First-principles data

According to r2SCAN, an isolated Mo solute atom in monoclinic MoPd₁₆Si₁₅ in #8 (remark: with the Mo on Pd) has a heat of solution of the dopant of -0.38 eV, a heat of solution of the dopant at saturation of 1.04 eV, a change of volume by one atom of the dopant of 0.7 Å³ and a binding energy of the dopant with a vacancy of -0.64 eV.
According to r2SCAN, a dilute Co solute in La28CoPd11 in Cm has a heat of solution of the dopant of -0.05 eV, a heat of solution of the dopant at saturation of 0.13 eV, a change of volume by one atom of the dopant of -6.8 Å³ and a binding energy of the dopant with a vacancy of -0.14 eV.
At the r2SCAN level, a dilute Si solute in Ti15SiN16 in Im-3m shows a heat of solution of the dopant of 1.00 eV, a heat of solution of the dopant at saturation of 2.22 eV, a change of volume by one atom of the dopant of -2.8 Å³ and a binding energy of the dopant with a vacancy of -0.02 eV.
At the r2SCAN level, an isolated Cd solute atom in cubic Y₁₆Rh₁₅Cd in #225 (remark: with the Cd on Y) shows a heat of solution of the dopant of -0.18 eV, a heat of solution of the dopant at saturation of 0.08 eV, a change of volume by one atom of the dopant of -9.0 Å³ and a binding energy of the dopant with a vacancy of 0.14 eV.
According to r2SCAN, an isolated Co solute atom in orthorhombic Nb₁₅CoB₁₆ in #35 (remark: with the Co on B) has a heat of solution of the dopant of 1.18 eV, a heat of solution of the dopant at saturation of 1.28 eV, a change of volume by one atom of the dopant of 6.9 Å³ and a binding energy of the dopant with a vacancy of 0.24 eV.